Interstitial Ar in CoAl (Pm-3m) (under 1 bar of Ar, if no compound forms) was studied in RPBE on rescaled r2SCAN geometries (remark: not checked against measurements; run without spin, though r2SCAN would give the crystal moments; the small cell strains the interstitial, raising its energy), where its log10 of the solubility in Ar atoms per host atom (100 °C) equals -185.5, its log10 of the solubility in Ar atoms per host atom (400 °C) equals -105.7 and its log10 of the solubility in Ar atoms per host atom (800 °C) equals -68.7.
Interstitial Ar in TiSi (Pnma) (under 1 bar of Ar, if no compound forms) was studied in r2SCAN+rVV10 on rescaled r2SCAN geometries (remark: not checked against measurements; the small cell strains the interstitial, raising its energy), where its log10 of the solubility in Ar atoms per host atom (100 °C) equals -145.9, its log10 of the solubility in Ar atoms per host atom (400 °C) equals -84.2 and its log10 of the solubility in Ar atoms per host atom (800 °C) equals -55.5.